Computed values

Within PBEsol, BInP2 (space group P3m1, No. 156) (remark: without LO-TO splitting) is found to have a top optical phonon of 699 cm-1. Within PET-MAD-S 1.6 (machine-learned potential), the AlSi2Y2(100) surface (space group Immm, No. 71) (6.1 Å film) is found to have a surface energy of 1.5 J/m2. A P dopant on a S site (PS) in ordered GaSe0.5S0.5 (space group P63mc, No. 186) (under -1.5% of biaxial strain in the (0001) plane, 1 in 8) was studied in PBE+D3(BJ) (remark: doubtful: the moment doesn't fit the electron count, so bands are partly filled on this k-mesh), where its net spin moment of the cell equals 0.556 μB and its largest spin moment on one atom equals 0.064 μB. Within PBEsol, the (11-20) surface of PbCdSSe (space group R3m) (6.1 Å film) is found to have a mean distance to the nearest neighbour of 2.600 Å, a distance between the film's outermost nuclei of 4.863 Å and a shortest distance between two atoms of 2.486 Å. A neutral H interstitial defect (H(i)) in CRe2 (space group P63/mmc, No. 194) (24-atom cell) was studied in r2SCAN, where its density of states within about 0.4 eV of the Fermi level equals 0.230 states/eV per atom. Within PET-OMAD-S (machine-learned potential), the C40 NbSi2(0001) surface (space group P6422, No. 181) (8.8 Å film) is found to have a surface energy of 2.1 J/m2. ordered ZnTe0.75Se0.25 (space group Amm2, No. 38) was studied in Stillinger-Weber (force field), where its elastic Debye temperature equals 240.7 K. the Cu2Sb2Sr(100) surface (space group P4/nmm, No. 129) (6.8 Å film) was studied in PBE, where its work function equals 3.8 eV. An ultrathin sheet of Se3TeTiZr was studied in r2SCAN+SOC (remark: doubtful: it includes the strain energy of another functional's geometry), where its energy of formation equals -1.3 eV/atom. the CN3Nb2Ta2(010) surface (space group C2/m, No. 12) (4.5 Å film) was studied in PBE, where its work function equals 4.1 eV. Within PBEsol, AlGaInN3 (space group P21, No. 4) is found to have a mean electron mass of 0.18 m_e. A neutral Zr-on-Nb antisite defect (ZrNb) in N2NbZr (space group P-6m2, No. 187) (36-atom cell) was studied in r2SCAN, where its density of states within about 0.4 eV of the Fermi level equals 0.368 states/eV per atom. Within PBEsol, Cl6Cs2GaNa (space group R-3m, No. 166) is found to have a calculated band gap of 3.2 eV. ordered Hg0.5Zn0.5Te (space group P3m1, No. 156) was studied in PBE+D3 (remark: doubtful: the gap is so narrow that the bands may be crossed or inverted), where its calculated smallest direct gap equals 0.138 eV. the ordered Mg0.5Hg0.5O(11-20) surface (space group P3m1, No. 156) (5.1 Å film) was studied in PBEsol, where its surface energy equals 0.7 J/m2. A Zn dopant on a Li site (ZnLi) in layered LiO2Ti (space group R-3m, No. 166) (1 in 7) was studied in PBEsol, where its density of states within about 0.4 eV of the Fermi level equals 0.356 states/eV per atom.